[rev-vdW-DF2] monoclinic AlGa3Te10 in Cm, No. 8: ΔE_mix vs. Cmc21 Ga2Te5 and Cmc21 Al2Te5 = 1.048 meV atom⁻¹